r2SCAN predicts that Ga8 Mg1 Ni4 [No. 139] has an absorption of a small sphere in water (400 to 700 nm) of 14 μm²/μm³ and an absorption of a small sphere in water (700 to 1350 nm) of 4.2 μm²/μm³.